Formula; Case; Functional; Remark; Vertical level above valence band of 4H-SiC (charge 0 to +1) [eV]; Relaxation energy after the vertical transition (charge 0 to +1) [eV]; Mass-weighted displacement ΔQ between the charge states (+1/0) [amu^½ Å]
H interstitial near the nitrided SiO2–4H-SiC(11-20) interface; 0.2 Å into the 4H-SiC from interface 1, bonded to 1 N at charge +1, bonded to 1 Si at charge -1; HSE06; "one site in one model; one charge is only metastable; this method missed its lab check; includes rebonding"; -0.17; 4.24; 2.1